{"compound": "rhombohedral AgCu5", "space_group": "R32", "method": "r2SCAN meta-GGA", "mass density [g/cm3]": 9.435, "mean nearest-neighbor separation [Å]": 2.566, "lattice parameter a [Å]": 4.505, "cell parameter along the c axis [Å]": 12.78, "avg. NN distance at the Ag site (12 neighbors) [Å]": 2.610}
{"compound": "rhombohedral InAlO3", "space_group": "R3c", "method": "evGW@r2SCAN", "calculated electronic band gap [eV]": 4.93}
{"compound": "orthorhombic C2H6Br5SeTa", "space_group": "Cmc21", "system": "external pressure of 2 GPa", "method": "r2SCAN+D3(BJ)", "remark": "without LO-TO splitting", "highest Γ-point phonon frequency [cm⁻¹]": 3196}
{"compound": "cubic SrPbGe2O6", "space_group": "Fm-3m", "system": "under uniaxial strain of +0.75% in the [111] direction", "method": "HSE06 hybrid DFT", "cell volume per atom [Å³ per atom]": 11.2}